At the PBEsol level, a V_Rb× center (12-fold site) in tetragonal Rb5NaO2Te [P4/mmm] (36-atom cell) (remark: doubtful) shows a total magnetization of the cell of 1 Bohr magnetons. At the r2SCAN-L level, orthorhombic Cd3S2Te [Fdd2] (remark: doubtful: it includes the strain energy of another functional's geometry) shows a formation energy of -0.7 eV atom⁻¹. According to mBEEF, the (11-20) rhombohedral V2AlC surface [R3m] (8.6 Å film) has a density of electronic states g(E) within roughly 0.2 eV on either side of the Fermi level of 0.591 states/eV per atom. According to PBEsol, a neutral Si vacancy (next to 2 C) in Si3C [Cmcm] (32-atom cell) has a density of electronic states g(E) within roughly 0.4 eV on either side of the Fermi level of 0.207 states/eV per atom. According to HSE06, orthorhombic ordered Hf1.5Zr0.5O [Imma] has a density of electronic states g(E) within roughly 0.4 eV on either side of the Fermi level of 0.349 states/eV per atom. At the HSE06 level, a (110) slab of Bi3SbS6 (about 8 Å thick (on the ordered crystal's own axes)) shows an E_vac − E_VBM of 5.5 eV. At the r2SCAN+rVV10 level, the (010) surface of Hf2NiGeSi [C2/m] (3.9 Å film) shows a density of electronic states g(E) within roughly 0.2 eV on either side of the Fermi level of 0.627 states/eV per atom. According to PBEsol, a V_P× center (site 3 of 4) in monoclinic In2AlP2As [Cm] (36-atom cell, from the pure elements) (remark: doubtful) has a formation enthalpy of 2.4 eV. At the PBEsol level, a Zr_Ta center (site 2 of 2) in hexagonal SrTa4O11 [P6322] (1 in 8) (remark: doubtful) shows a substitutional energy of 1.2 eV. According to PBEsol, the (311) L12 AuCu3 surface [Pm-3m] (5.6 Å film) has a calculated electronic band gap of 0.0 eV. When bulk AuCu3 (Pm-3m) is measured, the band gap is 0 eV (a metal, no gap). According to MS1, the (001) orthorhombic Ca3FeN3 surface [Cmcm] (9.9 Å film) has a magnetic moment of 0.4 μB/atom. At the HSE03 level, the (010) surface of ScCoTiSi2 [C2/m] (3.9 Å film) shows a density of electronic states g(E) within roughly 0.2 eV on either side of the Fermi level of 0.624 states/eV per atom. According to LDA, a free-standing 2D crystal of orthorhombic CaO4Cl2 [Ccce] (2 layers) has an E_vac − E_VBM of 4.8 eV. At the r2SCAN level, SrMgZnCuSi2 [C2/m] shows a density of electronic states g(E) within roughly 0.4 eV on either side of the Fermi level of 0.344 states/eV per atom and a mixing energy relative to SrMgZn2Si2 and SrMgCu2Si2 in the P-3m1 structure of 5.294 meV/atom. According to r2SCAN, the (100) monoclinic Sc5SbSe5 surface [C2/m] (5.8 Å film) has a mean nearest-neighbor separation of 2.672 Å, a film thickness measured between the outermost atomic centers of 4.140 Å and a minimum atomic pair distance r_min of 2.536 Å. According to HSE06, tetragonal In2GaAs2Sb [I-4m2] has a calculated largest gap near EF of 0.215 eV and a calculated gap between the highest occupied and lowest unoccupied levels of 0.215 eV. At the PBEsol level, cubic ZrCoNiZn [F-43m] shows a density of electronic states g(E) within roughly 0.4 eV on either side of the Fermi level of 0.737 states/eV per atom. At the MS1 level, a C_i× center in tetragonal Zr2AuAg [P4/mmm] (32-atom cell) shows a density of electronic states g(E) within roughly 0.4 eV on either side of the Fermi level of 0.942 states/eV per atom. According to LDA, a Sb_Tl× center (site 1 of 2) in triclinic TlSbSe2 [P1] (32-atom cell, from the pure elements) (remark: doubtful: it includes the strain energy of another functional's geometry) has a formation enthalpy of 1.4 eV. At the r2SCAN level, the (100) orthorhombic Hf3RhCo2 surface [Cmmm] (9.0 Å film) shows a mean nearest-neighbor separation of 2.615 Å, a film thickness measured between the outermost atomic centers of 6.820 Å and a minimum atomic pair distance r_min of 2.519 Å. At the HSE06 level, the (001) surface of Na2ThAg2Se4 [C2/m] (13.9 Å film) shows a surface energy γ of 0.2 J m⁻². According to r2SCAN, a Te_Br center (6-fold site) in bromide of Millon's base (Hg2NBr) (1 in 8) has a total magnetization of the cell of 1 Bohr magnetons and a maximum local spin moment of 0.601 Bohr magnetons. At the r2SCAN+D4 level, a H_i× center in orthorhombic FrTl2F7 [Cmmm] (30-atom cell) shows a calculated largest gap near EF of 1.518 eV and a calculated gap between the highest occupied and lowest unoccupied levels of 1.518 eV. At the HISS level, a Ni_Nb× center in cubic Nb6NiAu [Pm-3] (32-atom cell) shows a density of electronic states g(E) within roughly 0.4 eV on either side of the Fermi level of 0.795 states/eV per atom. At the r2SCAN level, a Na_Fe center in tetragonal FeSn2 [I4/mcm] (1 in 8) (remark: not the ground state) shows a substitutional energy of 0.5 eV. According to r2SCAN, Zn substituting for Pd (4-fold site) in MgLa2Pd3As4 [C222] (1 in 9) has a cell parameter a of 6.286 Å, a b-axis length of 6.263 Å, a cell parameter along the c axis of 10.44 Å, a doped-site bond distance d_avg, averaged over the 4 nearest neighbours of 2.592 Å and a volume change per atom of 1.117 %. At the HSE06 level, an In_Cr center in beta-Cr2N [P-31m] (1 in 18) (remark: doubtful: it includes the strain energy of another functional's geometry) shows a substitutional energy of 1.7 eV. According to PET-OMAD-S (machine-learned potential), orthorhombic ordered Mg0.5Hg0.5S [Pmn21] has a cell volume per atom of 24 Å3/atom. At the r2SCAN level, the (11-20) surface of Pb3Sn2STe4 [R3m] (8.9 Å film) shows a surface energy γ of 0.2 J m⁻². According to PBEsol, the (100) surface of Co2PtNi [I4/mmm] (5.4 Å film) has an electron work function of 5.0 eV. According to PBEsol, the (100) tetragonal MgPt5Pd2 surface [I4/mmm] (9.7 Å film) has a surface energy γ of 2.2 J m⁻². According to MS0, a V_Pt× center (site 5 of 5) in triclinic Pt5Cu4 [P1] (36-atom cell, Pt-rich) (remark: doubtful: it includes the strain energy of another functional's geometry) has a formation enthalpy of 1.8 eV.